First-principles data

formula	system	functional	a$_{iso}$(¹⁷O) [MHz]	A$_{dip}$(¹⁷O) (A∥ = A$_{iso}$ + 2A_dip) [MHz]	¹⁷O quadrupole coupling constant [MHz]	electric field gradient asymmetry parameter	N↑ − N↓ in the atom's Voronoi cell [electrons]	integrated p spin density inside the atomic PAW sphere [electrons]
monoclinic HfO$_2$	Ta$_{\mathrm{Hf}}$–S$_{\mathrm{O}}$, charge 0, spin 1/2, on the O site with 3 Hf at a mean 2.08 Å, about C1 symmetry, nucleus: O with 1 Ta at 2.11 Å and 3 Hf at 2.15 to 2.24 Å, 2.11 Å from the atom with the most spin	DFT-HSE06	-0.52	-3.05	0.96	0.53	0.027	0.004